Calculated properties

Ge(100)-(2×1), with one H on each dimer atom, etch step (*Ge)Ge(OH)3 + H2O(g) → *GeH + Ge(OH)4(g) (H2O breaking the last Ge-Ge back bond; once the site has reacted with 2 H2O), 1.28 nm² cell by r²SCAN+rVV10 -> Ge-O distance at the transition state (a bond that the reaction forms) 1.96 Å, Ge-H distance at the transition state (a bond that the reaction forms) 3.05 Å, scissile O–H bond length in the transition structure 0.99 angstrom, TS bond distance of the Ge–Ge bond cleaved in the reaction 3.07 angstrom